Simulation summary

Fe4RuCo4Ni [Pm] by BLYP (remark: doubtful: it includes the strain energy of another functional's geometry) → energy of mixing from Fe5Co4Ni and Ru5Co4Ni in the P4/m structure 16.93 meV/atom
Fe2Ru3Co4Ni [Pm] by MACE-MPA-0 (machine-learned potential) (remark: doubtful: the cell and its end members may not have kept one structure) → energy of mixing from Fe5Co4Ni and Ru5Co4Ni in the P4/m structure 56.73 meV/atom